perovskite CdCsF3 by HSE06@PBE → calculated bandgap 5.22 eV
tetragonal AsBiO6Sr2 in #87, -3% (001) biaxial strain by HSE06@PBE → calculated bandgap 2.90 eV
tetragonal HfS2 in #141 by rVV10 → calculated bandgap 0.70 eV; vs experiment: HfS2 (phase not stated): band gap 1.96 eV (single crystal, 298 K, indirect, E perpendicular to c, optical transmission)
tetragonal AuGaSb in #129 by PBEsol → calculated bandgap 0.00 eV
tetragonal ordered K0.5Na0.5GaTe2 in #97, uniaxially strained by -1% along [110] by WC → calculated bandgap 0.31 eV
trigonal Al2As3In in #156, uniaxially strained by +2.4% along [0001] by PBE0 → calculated bandgap 2.08 eV
wurtzite MgTe in P63mc, -0.75% biaxial strain in the (0001) plane by rSCAN → calculated bandgap 3.01 eV; vs experiment: unstrained MgTe (β, wurtzite, P63mc): band gap 3.49 eV (direct)
rhombohedral Ga2In2NSb3 in #160 by PBE → calculated bandgap 0.00 eV